Simulation summary

Q: What does PBE0-D3(BJ) give for the gas-phase reaction CoCl2(thf) → CoCl2 + THF (thf: tetrahydrofuran)?
A: The Co-O bond length to the leaving ligand in the reactant is 2.006 Å, the total bond order to the leaving ligand (Wiberg-Mayer analysis) is 0.24, the reciprocal of the compliance constant of the bond that breaks is 107 N/m, the net charge on the dissociating ligand in the undissociated reactant from Bader analysis is 0.09 e and the unrelaxed electronic dissociation energy is 119 kJ/mol.